formula  system  method  remark  result
gas-phase dissociative electron attachment e⁻ + MoO2Cl(NEtMe) → MoO2Cl + NEtMe⁻  -  PBE0-D3(BJ)//ωB97X-D3(BJ)  not checked against measurements  thermodynamic threshold (T = 0 K) 3.11 eV
an O vacancy with added NH near the interface of amorphous SiO2 on amorphous InGaZnO4  3.3 Å into the amorphous InGaZnO4 from interface 1  TASK  one site in one model; the glass itself may hold the carrier; the passivant doesn't stay bonded at the defect; includes a wider rearrangement of the stack; an unsure charge correction; the same calculation in HSE06 missed its lab check  Fermi level above the amorphous InGaZnO4 VBM at which charge states +4 and +2 have equal formation energy 0.64 eV; Fermi level above the amorphous InGaZnO4 VBM at which charge states +2 and 0 have equal formation energy 0.82 eV